DFT results

| compound | case | functional | remark | result |
|---|---|---|---|---|
| F/Mo3Si(110) (Si-terminated surface) | 1.5 F atoms/nm², most stable site | rev-vdW-DF2 | this method missed its lab check on pure metals | adsorption energy (F taken from gaseous HF minus ½ H2, negative if exothermic) -1.16 eV |
| clean AlN(10-10) | reaction Mg (adatom) + Al (top layer) → Mg (top layer) + Al (adatom) (an adatom's exchange into the top layer), 1.23 nm² cell | r²SCAN+rVV10 | not checked against measurements | ΔE_rxn 0.27 eV |